DFT results

compound  symmetry  case  theory  calculated band gap [eV]  experiment
Cd₃Zn₃S₄Se₂(100) surface  C2, No. 5  6.0 Å film  EV93  2.26  -
RuSbAs(010) surface  P2₁/c, No. 14  9.6 Å film  DFT (r2SCAN)  0.00  -
Ti₂RuAl₃(101̄0) surface  P6₃/mmc, No. 194  4.4 Å film  vdW-DF3-opt2  0.00  -
Bi₂AsS  R3̄m, No. 166  -  DFT (PBEsol)  0.00  -
Mg2SeI2  P-3m1  sheet, 2 layers  r2SCAN+D3(BJ)  3.16  -
YbNi₄P₂(001) surface  P4₂/mnm, No. 136  5.3 Å film  DFT (r2SCAN)  0.00  bulk YbNi4P2 (P42/mnm): band gap = 0 eV (metallic, no gap)
Ca₅Zn₄Ga(101) surface  P4/mmm, No. 123  3.5 Å film  SG4  0.00  -
NaAlPo₂(101) surface  I4/mcm, No. 140  10.7 Å film  DFT (PBEsol)  1.16  -